Relaxed structures from a DFT study of the reaction B(CH3)3(g) → B(CH3)2* + CH3* (dissociative adsorption) at the two atoms of one dimer (bare Si and bare Si) on otherwise H-covered 3C-SiC(001)-2×1

They can include metastable forms and reference structures, such as a clean host or a free molecule. Learned potentials proposed many of the starting structures, and made any amorphous part.

A slab (BC51H39Si64), relaxed in r2SCAN+rVV10 with the first 48 atoms held:
155
Lattice="12.311 0 0 0 12.311 0 0 0 25" pbc="T T F"
H 1.539 1.739 6
H 4.617 1.739 6
H 7.694 1.739 6
H 10.772 1.739 6
H 1.539 4.416 6
H 4.617 4.416 6
H 7.694 4.416 6
H 10.772 4.416 6
H 1.539 7.895 6
H 4.617 7.895 6
H 7.694 7.895 6
H 10.772 7.895 6
H 1.539 10.572 6
H 4.617 10.572 6
H 7.694 10.572 6
H 10.772 10.572 6
Si 1.539 1.21 7.393
Si 4.617 1.21 7.393
Si 7.694 1.21 7.393
Si 10.772 1.21 7.393
Si 1.539 4.946 7.393
Si 4.617 4.946 7.393
Si 7.694 4.946 7.393
Si 10.772 4.946 7.393
Si 1.539 7.365 7.393
Si 4.617 7.365 7.393
Si 7.694 7.365 7.393
Si 10.772 7.365 7.393
Si 1.539 11.101 7.393
Si 4.617 11.101 7.393
Si 7.694 11.101 7.393
Si 10.772 11.101 7.393
C 0 1.539 8.399
C 3.078 1.539 8.399
C 6.156 1.539 8.399
C 9.233 1.539 8.399
C 0 4.617 8.399
C 3.078 4.617 8.399
C 6.156 4.617 8.399
C 9.233 4.617 8.399
C 0 7.694 8.399
C 3.078 7.694 8.399
C 6.156 7.694 8.399
C 9.233 7.694 8.399
C 0 10.772 8.399
C 3.078 10.772 8.399
C 6.156 10.772 8.399
C 9.233 10.772 8.399
Si 3.088 -0.001 9.526
Si 6.141 0 9.523
Si 9.247 0 9.525
Si 12.3 0 9.525
Si 3.086 3.077 9.454
Si 6.143 3.079 9.457
Si 9.247 3.08 9.46
Si 12.297 3.079 9.459
Si 3.088 6.155 9.523
Si 6.149 6.156 9.529
Si 9.253 6.155 9.529
Si 12.298 6.155 9.53
Si 3.086 9.235 9.453
Si 6.143 9.231 9.457
Si 9.248 9.231 9.46
Si 12.298 9.233 9.457
C 1.538 3.077 10.532
C 7.691 3.083 10.541
C 1.539 9.235 10.531
C 7.69 9.226 10.542
C 1.538 0 10.574
C 7.691 0 10.563
C 10.776 0.001 10.621
C 4.614 3.075 10.58
C 10.771 3.084 10.593
C 1.541 6.155 10.572
C 4.619 6.156 10.624
C 7.703 6.155 10.586
C 10.773 6.155 10.636
C 4.614 9.236 10.58
C 10.773 9.229 10.59
C 4.615 12.31 10.623
Si 7.695 1.546 11.616
Si 1.537 1.552 11.623
Si 1.537 4.603 11.621
Si 7.74 4.607 11.64
Si 1.539 7.709 11.618
Si 7.744 7.702 11.642
Si 1.537 10.759 11.623
Si 7.693 10.765 11.615
Si 4.614 1.548 11.713
Si 10.772 1.55 11.714
Si 4.602 4.599 11.702
Si 10.771 4.609 11.74
Si 4.603 7.713 11.7
Si 10.776 7.704 11.735
Si 4.615 10.761 11.715
Si 10.773 10.763 11.711
C 6.175 1.54 12.742
C 9.211 1.538 12.742
C 3.059 7.704 12.749
C 9.208 10.778 12.731
C 0.019 1.546 12.758
C 3.058 1.545 12.757
C 0.031 4.614 12.764
C 3.058 4.607 12.75
C 6.148 4.602 12.77
C 9.223 4.617 12.807
C 0.035 7.699 12.759
C 6.146 7.71 12.771
C 9.234 7.695 12.803
C 0.018 10.764 12.76
C 3.058 10.767 12.756
C 6.176 10.765 12.751
Si 6.668 6.157 13.582
Si 0.346 0 13.79
Si 2.729 0 13.789
Si 6.505 0 13.782
Si 8.887 -0.001 13.775
Si 6.512 3.049 13.807
Si 0.349 3.077 13.808
Si 2.729 3.077 13.803
Si 8.895 3.056 13.807
Si 0.358 6.159 13.798
Si 2.762 6.156 13.78
Si 0.351 9.232 13.808
Si 2.732 9.234 13.802
Si 6.527 9.253 13.816
Si 8.913 9.26 13.798
Si 8.994 6.161 14.014
H 3.581 6.156 15.03
H 3.44 0 15.092
H 5.791 0.004 15.084
H 11.951 0.002 15.095
H 5.756 3.023 15.079
H 9.598 2.982 15.106
H 3.451 3.086 15.1
H 11.943 3.072 15.106
H 11.938 6.173 15.083
H 3.461 9.226 15.096
H 11.952 9.221 15.111
H 5.795 9.261 15.104
H 9.662 9.37 15.061
H 9.602 12.305 15.076
H 6.698 5.586 15.965
H 7.657 4.102 16.111
B 8.956 6.049 16.189
H 7.853 8.09 16.333
C 7.615 5.147 16.425
H 10.584 4.425 16.463
C 8.685 7.533 16.783
H 9.56 8.186 16.78
C 10.243 5.369 16.897
H 11.107 6.039 16.944
H 7.406 5.132 17.503
H 8.407 7.389 17.836
H 9.975 5.152 17.939

A slab (BC51H39Si64), relaxed in r2SCAN+rVV10 with the first 48 atoms held:
155
Lattice="12.311 0 0 0 12.311 0 0 0 25" pbc="T T F"
H 1.539 1.739 6
H 4.617 1.739 6
H 7.694 1.739 6
H 10.772 1.739 6
H 1.539 4.416 6
H 4.617 4.416 6
H 7.694 4.416 6
H 10.772 4.416 6
H 1.539 7.895 6
H 4.617 7.895 6
H 7.694 7.895 6
H 10.772 7.895 6
H 1.539 10.572 6
H 4.617 10.572 6
H 7.694 10.572 6
H 10.772 10.572 6
Si 1.539 1.21 7.393
Si 4.617 1.21 7.393
Si 7.694 1.21 7.393
Si 10.772 1.21 7.393
Si 1.539 4.946 7.393
Si 4.617 4.946 7.393
Si 7.694 4.946 7.393
Si 10.772 4.946 7.393
Si 1.539 7.365 7.393
Si 4.617 7.365 7.393
Si 7.694 7.365 7.393
Si 10.772 7.365 7.393
Si 1.539 11.101 7.393
Si 4.617 11.101 7.393
Si 7.694 11.101 7.393
Si 10.772 11.101 7.393
C 0 1.539 8.399
C 3.078 1.539 8.399
C 6.156 1.539 8.399
C 9.233 1.539 8.399
C 0 4.617 8.399
C 3.078 4.617 8.399
C 6.156 4.617 8.399
C 9.233 4.617 8.399
C 0 7.694 8.399
C 3.078 7.694 8.399
C 6.156 7.694 8.399
C 9.233 7.694 8.399
C 0 10.772 8.399
C 3.078 10.772 8.399
C 6.156 10.772 8.399
C 9.233 10.772 8.399
Si 3.089 0 9.525
Si 6.142 0 9.524
Si 9.248 0 9.523
Si 12.301 0.001 9.526
Si 3.09 3.078 9.457
Si 6.141 3.08 9.46
Si 9.246 3.08 9.457
Si 12.302 3.076 9.453
Si 3.091 6.156 9.529
Si 6.135 6.156 9.529
Si 9.24 6.155 9.529
Si 12.3 6.156 9.523
Si 3.092 9.232 9.459
Si 6.141 9.231 9.46
Si 9.246 9.232 9.457
Si 12.303 9.234 9.454
C 1.539 3.076 10.531
C 7.698 3.085 10.543
C 1.54 9.234 10.533
C 7.698 9.228 10.541
C 1.54 0 10.574
C 7.698 0 10.562
C 10.774 0.002 10.623
C 4.616 3.082 10.59
C 10.774 3.075 10.58
C 1.537 6.156 10.572
C 4.615 6.156 10.636
C 7.686 6.156 10.587
C 10.77 6.155 10.624
C 4.618 9.228 10.593
C 10.775 9.236 10.581
C 4.613 12.31 10.621
Si 7.696 1.546 11.615
Si 1.541 1.552 11.623
Si 1.538 4.602 11.618
Si 7.645 4.609 11.642
Si 1.541 7.707 11.621
Si 7.649 7.705 11.64
Si 1.541 10.759 11.623
Si 7.694 10.766 11.615
Si 4.616 1.548 11.711
Si 10.774 1.55 11.716
Si 4.612 4.607 11.735
Si 10.786 4.598 11.701
Si 4.618 7.702 11.74
Si 10.786 7.711 11.702
Si 4.617 10.761 11.714
Si 10.775 10.763 11.712
C 6.181 1.533 12.73
C 0.019 4.607 12.749
C 6.178 10.773 12.741
C 9.214 10.772 12.741
C 0.02 1.544 12.756
C 3.06 1.546 12.76
C 9.213 1.546 12.752
C 3.042 4.611 12.759
C 6.154 4.616 12.802
C 9.243 4.602 12.771
C 0.02 7.703 12.751
C 3.047 7.697 12.764
C 6.166 7.694 12.806
C 9.241 7.709 12.77
C 0.02 10.766 12.757
C 3.059 10.765 12.758
Si 8.721 6.155 13.584
Si 0.349 0 13.789
Si 2.732 -0.001 13.79
Si 6.501 0.001 13.775
Si 8.884 0 13.782
Si 0.346 3.076 13.802
Si 2.726 3.079 13.808
Si 6.475 3.051 13.798
Si 8.862 3.058 13.816
Si 0.317 6.155 13.78
Si 2.721 6.152 13.798
Si 0.349 9.234 13.804
Si 2.73 9.234 13.808
Si 6.495 9.256 13.807
Si 8.878 9.262 13.806
Si 6.396 6.151 14.01
H 11.809 6.153 15.031
H 5.786 0.006 15.076
H 11.949 0.001 15.092
H 5.725 2.937 15.059
H 3.436 3.091 15.111
H 9.592 3.051 15.106
H 11.928 3.085 15.096
H 3.453 6.137 15.083
H 3.447 9.238 15.106
H 11.938 9.226 15.101
H 5.796 9.331 15.107
H 9.635 9.29 15.078
H 3.438 12.309 15.095
H 9.598 12.307 15.083
H 8.704 6.655 15.939
H 7.791 8.168 16.098
B 6.436 6.259 16.181
H 7.481 4.188 16.345
C 7.804 7.121 16.413
H 4.872 7.943 16.475
H 5.767 4.142 16.772
C 6.66 4.77 16.782
H 4.283 6.345 16.927
C 5.174 6.98 16.894
H 8.029 7.129 17.488
H 6.929 4.911 17.838
H 5.446 7.169 17.941

A slab (BC51H39Si64), relaxed in r2SCAN+rVV10 with the first 48 atoms held:
155
Lattice="12.311 0 0 0 12.311 0 0 0 25" pbc="T T F"
H 1.539 1.739 6
H 4.617 1.739 6
H 7.694 1.739 6
H 10.772 1.739 6
H 1.539 4.416 6
H 4.617 4.416 6
H 7.694 4.416 6
H 10.772 4.416 6
H 1.539 7.895 6
H 4.617 7.895 6
H 7.694 7.895 6
H 10.772 7.895 6
H 1.539 10.572 6
H 4.617 10.572 6
H 7.694 10.572 6
H 10.772 10.572 6
Si 1.539 1.21 7.393
Si 4.617 1.21 7.393
Si 7.694 1.21 7.393
Si 10.772 1.21 7.393
Si 1.539 4.946 7.393
Si 4.617 4.946 7.393
Si 7.694 4.946 7.393
Si 10.772 4.946 7.393
Si 1.539 7.365 7.393
Si 4.617 7.365 7.393
Si 7.694 7.365 7.393
Si 10.772 7.365 7.393
Si 1.539 11.101 7.393
Si 4.617 11.101 7.393
Si 7.694 11.101 7.393
Si 10.772 11.101 7.393
C 0 1.539 8.399
C 3.078 1.539 8.399
C 6.156 1.539 8.399
C 9.233 1.539 8.399
C 0 4.617 8.399
C 3.078 4.617 8.399
C 6.156 4.617 8.399
C 9.233 4.617 8.399
C 0 7.694 8.399
C 3.078 7.694 8.399
C 6.156 7.694 8.399
C 9.233 7.694 8.399
C 0 10.772 8.399
C 3.078 10.772 8.399
C 6.156 10.772 8.399
C 9.233 10.772 8.399
Si 3.089 0 9.526
Si 6.141 0 9.521
Si 9.247 0 9.523
Si 12.301 -0.001 9.524
Si 3.086 3.077 9.454
Si 6.143 3.08 9.456
Si 9.247 3.08 9.459
Si 12.299 3.078 9.456
Si 3.089 6.156 9.525
Si 6.148 6.156 9.532
Si 9.252 6.156 9.531
Si 12.298 6.156 9.528
Si 3.086 9.234 9.455
Si 6.143 9.232 9.457
Si 9.246 9.231 9.459
Si 12.298 9.233 9.457
C 1.538 3.078 10.533
C 7.69 3.084 10.538
C 1.537 9.233 10.534
C 7.69 9.227 10.539
C 1.538 0 10.575
C 4.616 0.001 10.624
C 7.69 0.001 10.56
C 4.614 3.076 10.582
C 10.775 3.08 10.587
C 1.54 6.155 10.573
C 4.619 6.156 10.631
C 7.701 6.156 10.591
C 10.775 6.156 10.635
C 4.613 9.235 10.583
C 10.773 9.229 10.589
C 10.777 12.31 10.619
Si 7.694 1.547 11.61
Si 1.537 1.552 11.624
Si 1.537 4.604 11.622
Si 7.738 4.605 11.643
Si 1.535 7.706 11.622
Si 7.734 7.707 11.644
Si 1.537 10.759 11.624
Si 7.695 10.766 11.61
Si 10.774 1.548 11.707
Si 4.616 1.55 11.716
Si 4.6 4.597 11.708
Si 10.777 4.604 11.73
Si 4.599 7.714 11.71
Si 10.774 7.706 11.733
Si 4.615 10.763 11.714
Si 10.773 10.761 11.71
C 9.209 1.531 12.724
C 6.179 10.774 12.743
C 9.209 10.775 12.733
C 0.017 1.546 12.76
C 3.058 1.545 12.757
C 6.178 1.546 12.753
C 0.031 4.613 12.765
C 3.054 4.61 12.755
C 6.148 4.59 12.772
C 9.238 4.605 12.788
C 0.029 7.697 12.766
C 3.052 7.702 12.755
C 6.143 7.722 12.781
C 9.231 7.704 12.791
C 0.018 10.764 12.76
C 3.059 10.766 12.758
Si 6.656 6.154 13.582
Si 0.347 0 13.79
Si 2.729 0 13.789
Si 6.509 0.001 13.781
Si 8.891 0.001 13.769
Si 8.923 3.048 13.791
Si 0.352 3.078 13.809
Si 2.731 3.076 13.803
Si 6.534 3.054 13.817
Si 0.344 6.154 13.804
Si 2.749 6.155 13.788
Si 0.348 9.233 13.81
Si 2.728 9.234 13.804
Si 6.52 9.27 13.809
Si 8.91 9.257 13.798
Si 8.937 6.151 13.946
H 9.698 2.931 15.038
H 3.552 6.157 15.047
H 3.44 0 15.092
H 9.61 0.005 15.068
H 11.954 0 15.098
H 3.461 3.083 15.097
H 5.81 3.057 15.113
H 11.96 3.086 15.116
H 11.906 6.15 15.09
H 3.454 9.225 15.1
H 11.95 9.227 15.114
H 5.771 9.32 15.088
H 9.656 9.347 15.068
H 5.796 12.306 15.084
H 6.246 5.787 15.447
H 6.614 7.511 15.847
B 8.507 6.153 16.12
C 6.89 6.481 16.097
H 8.154 3.879 16.387
H 8.982 8.328 16.723
H 9.801 4.379 16.774
C 8.757 4.701 16.783
H 10.372 7.254 16.833
C 9.285 7.303 16.948
H 6.403 6.273 17.063
H 8.469 4.801 17.839
H 9.082 7.151 18.016
